SevenNet-l3i5 (machine-learned potential) predicts that Mn6CoNi3 (No. 99) has a G_VRH of 91.44 GPa, a Hill Young's modulus EH of 231.6 GPa, a C11 of 268.8 GPa, a C12 of 43.69 GPa, a C13 of 155.5 GPa and a C33 of 318.1 GPa.
PET-OMat-S (machine-learned potential) predicts that Ca5Ga4Pb (No. 123) (remark: doubtful: it relaxed to a cell whose proportions differ from the given one's by over 8%) has a G_VRH of 19.90 GPa, a Hill Young's modulus EH of 50.50 GPa, a C11 of 61.08 GPa, a C12 of 12.52 GPa, a C13 of 34.17 GPa and a C33 of 45.14 GPa.
PET-OMat-S (machine-learned potential) gives Mg3LiHg2 (No. 123) a G_VRH of 15.34 GPa, a Hill Young's modulus EH of 40.43 GPa, a C11 of 47.08 GPa, a C12 of 33.89 GPa, a C13 of 28.92 GPa and a C33 of 56.12 GPa.
MACE-MPA-0 (machine-learned potential) predicts that CoPdNi (No. 44) has a G_VRH of 79.09 GPa, a Hill Young's modulus EH of 207.1 GPa, a Poisson's ratio (Hill) of 0.309, an aggregate compressional wave velocity VP of 5.399 km/s, a transverse sound velocity vt of the polycrystalline aggregate of 2.839 km/s and a Debye temperature ΘD from the average sound velocity of 405.8 K.
PET-OMat-S (machine-learned potential) gives Rh5CuGa4 (No. 123) a G_VRH of 71.38 GPa, a Hill Young's modulus EH of 188.9 GPa, a C11 of 260.7 GPa, a C12 of 142.8 GPa, a C13 of 133.0 GPa and a C33 of 267.9 GPa.
PET-MAD-S 1.6 (machine-learned potential) gives ZrTi2Mo (No. 123) a G_VRH of 25.89 GPa, a Hill Young's modulus EH of 72.05 GPa, a C11 of 170.3 GPa, a C12 of 92.79 GPa, a C13 of 86.93 GPa and a C33 of 133.5 GPa.
DFT (r2SCAN) predicts that CuAlSiTe4 (No. 82) has a G_VRH of 21.75 GPa, a Hill Young's modulus EH of 54.26 GPa, a C11 of 55.70 GPa, a C12 of 18.18 GPa and a C13 of 30.42 GPa.
PET-MAD-S 1.6 (machine-learned potential) predicts that Fr3CsBrCl3 (Amm2) has a G_VRH of 3.92 GPa, a Hill Young's modulus EH of 10.45 GPa, a Poisson's ratio (Hill) of 0.334, an aggregate compressional wave velocity VP of 1.878 km/s, a transverse sound velocity vt of the polycrystalline aggregate of 0.939 km/s and a Debye temperature ΘD from the average sound velocity of 87.42 K.
PET-MAD-S 1.6 (machine-learned potential) predicts that Al2SeS (No. 10) has a G_VRH of 18.83 GPa, a Hill Young's modulus EH of 48.02 GPa, a Poisson's ratio (Hill) of 0.275, an aggregate compressional wave velocity VP of 4.670 km/s, a transverse sound velocity vt of the polycrystalline aggregate of 2.602 km/s and a Debye temperature ΘD from the average sound velocity of 296.5 K.
SevenNet-0 (machine-learned potential) predicts that K2NaNF6 (No. 225) has a G_VRH of 28.17 GPa, a Hill Young's modulus EH of 71.61 GPa, a C11 of 100.3 GPa, a C12 of 27.92 GPa, a C44 of 23.80 GPa and a Poisson's ratio (Hill) of 0.271.
DFT-LDA predicts that AgCdSbS4 (No. 82) (remark: doubtful: it relaxed to a cell whose proportions differ from the given one's by over 8%) has a G_VRH of 12.30 GPa, a Hill Young's modulus EH of 32.76 GPa, a C11 of 42.58 GPa, a C12 of 19.42 GPa, a C13 of 34.07 GPa and a C33 of 51.44 GPa.
PET-OMat-S (machine-learned potential) predicts that CsNbS2 (No. 187) has a G_VRH of 40.78 GPa, a Hill Young's modulus EH of 102.3 GPa, a C11 of 130.6 GPa, a C12 of 51.82 GPa, a C13 of 29.86 GPa and a C33 of 142.1 GPa.
rVV10 gives C16H4I4N4 (No. 2) a G_VRH of 8.33 GPa, a Hill Young's modulus EH of 21.93 GPa and a Poisson's ratio (Hill) of 0.317.
MACE-MPA-0 (machine-learned potential) gives CdGeN2 (cadmium germanium nitride) (No. 122) a G_VRH of 63.16 GPa, a Hill Young's modulus EH of 165.4 GPa, a C11 of 209.6 GPa, a C12 of 119.9 GPa, a C13 of 120.6 GPa and a C33 of 171.3 GPa.
MACE-MPA-0 (machine-learned potential) gives Ti3Ru4Ir2Al3 (No. 164) a G_VRH of 116.8 GPa, a Hill Young's modulus EH of 301.2 GPa, a C11 of 389.1 GPa, a C12 of 162.1 GPa, a C13 of 162.8 GPa and a C33 of 392.6 GPa.
MACE-MPA-0 (machine-learned potential) predicts that Pt5Ag3 (No. 166) has a G_VRH of 55.71 GPa, a Hill Young's modulus EH of 151.6 GPa, a C11 of 300.1 GPa, a C12 of 151.6 GPa, a C13 of 121.8 GPa and a C33 of 256.6 GPa.
MACE-MPA-0 (machine-learned potential) gives CaPb2 (No. 166) a G_VRH of 14.72 GPa, a Hill Young's modulus EH of 37.62 GPa, a C11 of 43.71 GPa, a C12 of 18.22 GPa, a C13 of 20.78 GPa and a C33 of 47.85 GPa.
PET-OMAD-S (machine-learned potential) predicts that Rb2AgP (Cmcm) has a G_VRH of 11.97 GPa, a Hill Young's modulus EH of 30.33 GPa, a Poisson's ratio (Hill) of 0.267, an aggregate compressional wave velocity VP of 2.971 km/s, a transverse sound velocity vt of the polycrystalline aggregate of 1.674 km/s and a Debye temperature ΘD from the average sound velocity of 178.2 K.
MACE-MPA-0 (machine-learned potential) gives Lu4ZrSn3O14 (R-3m) a G_VRH of 101.6 GPa, a Hill Young's modulus EH of 259.4 GPa, a C11 of 335.6 GPa, a C12 of 131.0 GPa, a C13 of 132.2 GPa and a C33 of 287.4 GPa.
MACE-MPA-0 (machine-learned potential) predicts that EuMg2 (No. 191) (remark: doubtful: it relaxed to a cell whose proportions differ from the given one's by over 8%) has a G_VRH of 15.95 GPa, a Hill Young's modulus EH of 39.18 GPa, a Poisson's ratio (Hill) of 0.228, an aggregate compressional wave velocity VP of 3.490 km/s, a transverse sound velocity vt of the polycrystalline aggregate of 2.072 km/s and a Debye temperature ΘD from the average sound velocity of 220.1 K.
MACE-MPA-0 (machine-learned potential) predicts that Mn2HfMoO8 (Cmmm) has a G_VRH of 70.53 GPa, a Hill Young's modulus EH of 182.4 GPa, a Poisson's ratio (Hill) of 0.293, an aggregate compressional wave velocity VP of 6.373 km/s, a transverse sound velocity vt of the polycrystalline aggregate of 3.449 km/s and a Debye temperature ΘD from the average sound velocity of 501.1 K.
DFT (r2SCAN) gives α-GaAgO2 a G_VRH of 48.93 GPa, a Hill Young's modulus EH of 133.3 GPa, a C11 of 261.3 GPa, a C12 of 95.09 GPa and a C13 of 80.56 GPa.
MACE-MPA-0 (machine-learned potential) predicts that AgCeCu2 (No. 194) has a G_VRH of 13.03 GPa, a Hill Young's modulus EH of 36.73 GPa, a C11 of 85.50 GPa, a C12 of 75.35 GPa, a C13 of 46.35 GPa and a C33 of 99.99 GPa.
DFT (PBEsol) gives Hg3Cd3SSe5 (P3m1) a G_VRH of 14.34 GPa, a Hill Young's modulus EH of 39.43 GPa, a C11 of 72.59 GPa, a C12 of 45.61 GPa, a C13 of 38.22 GPa and a C33 of 84.04 GPa.